DFT results

When Ca4Sn2F [#139] is calculated with r²SCAN (remark: elastically unstable), the single-crystal elastic constant C11 is 51.0 GPa, the single-crystal elastic constant C12 is 61.4 GPa, the single-crystal elastic constant C13 is 19.1 GPa, the single-crystal elastic constant C33 is 76.5 GPa, the single-crystal elastic constant C44 is 27.7 GPa and the single-crystal elastic constant C66 is 36.2 GPa.
When Sm2Fe3Si5 [#128] is calculated with r²SCAN, the dNN(Fe–Si) is 2.33 Å and the dNN(Sm–Si) is 2.80 Å.